When interstitial O near the a-Al2O3/a-InGa3Zn2O8 interface (1.9 Å into the amorphous InGa3Zn2O8 from interface 1, bonded to 2 Ga + 1 Zn at charge +1, bonded to 1 Ga + 1 In + 1 Zn at charge -2) is calculated with DFT-r2SCAN (remark: one site in one model; the glass itself may hold the carrier; the defect moves or rebonds away from this site; the same calculation in HSE06 missed its lab check), the transition level above valence band of amorphous InGa3Zn2O8 (+1/0) is 0.66 eV.

We ran DFT-r2SCAN on interstitial O near the a-HfO2/a-InGa3Zn2O8 interface (6.3 Å into the amorphous InGa3Zn2O8 from interface 1, bonded to 1 Ga + 1 O at charge +1, bonded to 1 Ga + 1 In + 2 Zn at charge -2) (remark: one site in one model; the glass itself may hold the carrier; not converged with the cell's size; the same calculation in HSE06 missed its lab check) and found that its transition level above valence band of amorphous InGa3Zn2O8 (0/-2) is 1.11 eV.